DFT results

Task: estimate the r2SCAN+rVV10 result for CH3O3PPb (space group No. 148).
Answer: principal component of the electric field gradient at the lead site -24.5 ×10²¹ V/m², electric field gradient asymmetry η at the lead nucleus 0.22, principal component of the electric field gradient at the carbon site -0.181 ×10²¹ V/m², electric field gradient asymmetry η at the carbon nucleus 0.79, principal component of the electric field gradient at the phosphorus site 1.30 ×10²¹ V/m² and electric field gradient asymmetry η at the phosphorus nucleus 0.57

Q: What does r2SCAN meta-GGA give for Cs2AgYF6 (space group Fm-3m)?
A: The principal component of the electric field gradient at the cesium site is 0.00 ×10²¹ V/m², the principal component of the electric field gradient at the silver site is 0.00 ×10²¹ V/m², the principal component of the electric field gradient at the yttrium site is 0.00 ×10²¹ V/m², the principal component of the electric field gradient at the fluorine site is 2.53 ×10²¹ V/m² and the electric field gradient asymmetry η at the fluorine nucleus is 0.00.

Q: What does r2SCAN meta-GGA give for ZrNbCu (space group No. 129)?
A: The B_0 is 136 GPa.

Task: estimate the HSE06 hybrid DFT result for BaPdPtSn (space group No. 160).
Answer: computed VBM–CBM gap 0.0 eV

Task: estimate the r2SCAN+rVV10 shifted to the HSE06 gap result for Tl2BeSnS4 (space group No. 82).
Answer: RI at 589 nm (polarization ⊥ c) 2.96 and n (E ∥ c, λ = 589 nm) 2.66

Task: estimate the r2SCAN meta-GGA result for Sc3Hf5N8 (space group No. 166).
Answer: product of resistivity and electron mean free path along the least favourable axis 10.6 ×10⁻¹⁶ Ω m²

Q: What does r2SCAN meta-GGA give for URh2Ge2 (space group No. 129)?
A: The magnetic moment per atom is 0.0 Bohr magnetons per atom.

Task: estimate the r2SCAN meta-GGA result for Ba3Mg9Ag2 (space group No. 71).
Answer: unscreened free-electron (Drude) plasma energy 3.19 eV, unscreened plasma energy (minimum over polarisation directions) 2.87 eV, lowest-energy plasmon 9.01 eV, negative of the ratio of the real to the imaginary part of the permittivity at 633 nm 1.1, total solar absorptance of an opaque surface 28 % and visible light transmission (VLT) through a 10 nm film 40 %

Q: What does r2SCAN meta-GGA give for MgFeRh2 (space group No. 123)?
A: The perceptual lightness L* is 83, the redness (a*) is -2, the CIELAB b* is 3 and the CIELAB chroma C* is 3.

Q: What does r2SCAN meta-GGA give for Ca5In (space group No. 123)?
A: The unscreened free-electron (Drude) plasma energy is 3.52 eV, the unscreened plasma energy (minimum over polarisation directions) is 3.35 eV, the lowest-energy plasmon is 9.24 eV, the negative of the ratio of the real to the imaginary part of the permittivity at 633 nm is 1.9, the total solar absorptance of an opaque surface is 27 % and the visible light transmission (VLT) through a 10 nm film is 62 %.

Task: estimate the r2SCAN+U result for RaCuCmO2(BO3) (space group No. 100).
Answer: energy above hull (E_hull) 0.0 meV atom⁻¹, crystallographic density D_x 8.87 g cm⁻³, total magnetic moment 0.00 μB per formula unit and energy of formation including the spin-orbit interaction -2.684 eV/atom

Task: estimate the r2SCAN meta-GGA result for MgRhAl2 (space group No. 63).
Answer: mean atoms-in-molecules (AIM) basin volume for Mg 6.3 Å^3, mean atoms-in-molecules (AIM) basin volume for Rh 35.8 Å^3 and mean atoms-in-molecules (AIM) basin volume for Al 12.3 Å^3

Q: What does r2SCAN meta-GGA give for Cr2NiRh (space group No. 123) (remark: metallic, and in good metals electrons carry most of the heat)?
A: The B/G ratio is 1.60, the longitudinal elastic wave velocity (v_l) is 5.96 km s⁻¹, the transverse elastic wave velocity v_t is 3.48 km s⁻¹, the average acoustic velocity is 3.86 km s⁻¹, the Debye temperature T_D is 494 K and the minimum phonon thermal conductivity is 1.3 W/(m K).

Q: What does r2SCAN+U give for CaCuSi4O10 (space group No. 130)?
A: The mean atomic spin moment of copper including its induced spin density is 1 μB.

Q: What does r2SCAN+rVV10 shifted to the HSE06 gap give for Na2PSe2S (space group No. 12)?
A: The 589 nm refractive index for polarization 6° off the c-axis is 2.13, the principal refractive index at 589 nm (axis close to the bc-plane normal) is 2.27 and the refractive index for 589 nm light polarised parallel to the b-axis is 2.38.

Q: What does r2SCAN+U give for PbNiSi2O6 (space group No. 15)?
A: The avg. Bader charge (Pb) is 1.48 e, the avg. Bader charge (Ni) is 1.40 e, the avg. Bader charge (Si) is 3.32 e and the avg. Bader charge (O) is -1.59 e.